Computed values

triclinic Ge3Si13 in P1 was studied in r2SCAN meta-GGA, where its energy above hull equals 5 meV/atom, its cohesive energy equals 4.52 eV/atom and its density equals 2.94 g/cm³.

NbRu4Al3 in Pmmm was studied in r2SCAN meta-GGA, where its shear modulus equals 117 GPa, its Young's modulus equals 299 GPa, its Poisson ratio equals 0.28, its density equals 8.61 g/cm³, its hydrostatic bulk modulus equals 229 GPa and its universal anisotropy index equals 0.03.

LaYCu4 in Immm was studied in r2SCAN meta-GGA, where its volume equals 19.4 Å³ per atom.

c-BN was studied in r²SCAN shifted to the HSE06 gap, where its refractive index at long wavelengths equals 2.05, its electronic permittivity equals 4.19, its refractive index at 589 nm equals 2.06, its Abbe number equals 94, its onset of direct absorption at 1 per μm equals 10.59 eV and its calculated onset above band gap equals 4.80 eV. In the lab, BN (F-43m) shows a refractive index of 2.1 (zinc blende, 300 K, infrared) and an electronic permittivity of 4.5 (cubic, 300 K).

Within r2SCAN meta-GGA, orthorhombic MgZn2O3 in Immm is found to have an energy above hull of 65 meV/atom, a cohesive energy of 4.21 eV/atom and a density of 5.87 g/cm³.

Within r2SCAN meta-GGA, hexagonal Ti5Ga3 in P6_3/mcm is found to have a shear modulus of 86.5 GPa, a Young's modulus of 211 GPa, a Poisson ratio of 0.22, a density of 5.66 g/cm³, a hydrostatic bulk modulus of 125 GPa and a universal anisotropy index of 0.06.

trigonal Mg2RuGa6 in P-3m1 was studied in r2SCAN meta-GGA, where its mean Bader basin volume (Mg) equals 6.7 Å³, its mean Bader basin volume (Ru) equals 26.4 Å³ and its mean Bader basin volume (Ga) equals 19.0 Å³.

Within r²SCAN+rVV10 shifted to the HSE06 gap, monoclinic C10H15N5O4 in P2_1 is found to have a refractive index at long wavelengths of 1.72, an electronic permittivity of 2.97, a refractive index at 589 nm of 1.76, a birefringence at long wavelengths of 0.306, a birefringence at 589 nm of 0.346 and a Abbe number of 27.

KLiFeBr5 in C2/c was studied in HSE06 hybrid DFT, where its calculated band gap equals 2.48 eV.

cubic Ba2ZnPtO6 in Fm-3m was studied in r2SCAN meta-GGA, where its formation energy equals -1.80 eV per atom.

monoclinic La6IrPt3 in P2_1/c was studied in r2SCAN meta-GGA, where its volume equals 30.1 Å³ per atom.

monoclinic MnWO4 in C2/c was studied in r²SCAN+U, where its mean electron effective mass equals 4.60 electron masses.

Within r2SCAN meta-GGA, HfTa2B4 in Immm is found to have an elastic constant (C44) of 263 GPa, an elastic constant (C55) of 227 GPa and an elastic constant (C66) of 279 GPa.

tetragonal Y5Ru2Sb in I4/mcm was studied in r2SCAN meta-GGA, where its mean interband ε2 from 800 to 2500 nm equals 35.

Ca2YNi9 in R-3m was studied in r2SCAN meta-GGA, where its magnetisation equals 0.17 T and its spin polarisation at Fermi level equals -40 %.

spinel MnFe2O4 in Fd-3m was studied in r²SCAN+U, where its mean Bader basin volume (Mn) equals 11.6 Å³, its mean Bader basin volume (Fe) equals 7.6 Å³ and its mean Bader basin volume (O) equals 12.7 Å³.